amorphous HfO2 with 6.7×10¹⁴ OH/cm², (cyclopentadienyl)tris(dimethylamido)hafnium adsorbed on a full inhibitor layer of methanethiol (bound by MeSH + OH* → CH3S* + H2O; 3.3 per nm²), less one molecule per cell,, lateral cell area 1.19 nm², under 10 Pa of gas
functional: transition-state theory on rev-vdW-DF2//r2SCAN+rVV10
remark: not checked against measurements; one patch of a glass that a learned potential made; with estimated vibrations
log10 of the equilibrium fractional coverage of the molecular (non-dissociated) precursor state at 250 °C, ignoring its reactions: -6.1

amorphous In-Ga mixed oxide with a molar In-to-Ga ratio of 1:1, O atom (bonded to 3 In and 1 Ga; 3.31 Å from the defect) at an O vacancy holding two H (charge 0; as two H on metals; the missing O was bonded to 1 In and 2 Ga; nearest metals Ga at 1.9 Å, Ga at 2.0 Å, In at 2.2 Å, In at 3.2 Å and Ga at 3.2 Å)
functional: r2SCAN
remark: not checked against measurements; a learned potential made the glass; with the core hole its sign may differ
initial-state O 1s core-level binding energy shift relative to the O average in the defect-free film: 0.35 eV
initial-state contribution to the O 1s binding energy shift, referenced to the same atom with no defect present: 0.07 eV

the reaction CH3NCH* → CH3N* + CH* on Si-terminated CoSi2(111) precovered with 13.5 Si per nm², 1.12 nm² cell
functional: rev-vdW-DF2
remark: this method missed its lab check on clean surfaces' barriers; the surface itself rearranges
E_TS − E_IS, with the adsorbed reactant as initial state: 1.22 eV
reverse barrier height, E_b,rev, from products at infinite separation on the surface: 2.02 eV
transition-state energy relative to that on the clean surface, both referenced to the gas phase: -0.31 eV

Al(CH3)2Cp adsorbed on Al-terminated γ-TiAl(110)
functional: rev-vdW-DF2
remark: this method missed its lab check; some starts fell apart, so it may be short-lived
formation energy (against Al(CH3)2Cp(g)): -1.13 eV
formation energy (reference species: Al(s), CH4(g), H2(g)): 5.91 eV